Simulation summary

[DFT-r2SCAN] Ti6Mn5Si in Pmmn: titanium 3d occupation number per atom = 3.0, band center ε_3d − EF of occupied Ti states = -1.78 eV, manganese 3d occupation number per atom = 5.9, band center ε_3d − EF of occupied Mn states = -1.68 eV, silicon 3p occupation number per atom = 3.3, band center ε_3p − EF of occupied Si states = -3.47 eV
[DFT-r2SCAN] KBiHg2F8 in Pmmm: mercury 5d occupation number per atom = 9.9, Hg 5d-band center vs. VBM (occupied states) = -3.77 eV, fluorine 2p occupation number per atom = 5.7, F 2p-band center vs. VBM (occupied states) = -2.33 eV
[DFT-r2SCAN] Pd6InBi in P4/mmm: palladium 4d occupation number per atom = 9.4, band center ε_4d − EF of occupied Pd states = -2.59 eV, indium 5s occupation number per atom = 1.2, band center ε_5s − EF of occupied In states = -5.86 eV, indium 5p occupation number per atom = 1.9, band center ε_5p − EF of occupied In states = -3.71 eV
[r²SCAN+rVV10] RbHg2RuBr8 in P-1: bromine 4p occupation number per atom = 5.4, Br 4p-band center vs. VBM (occupied states) = -2.65 eV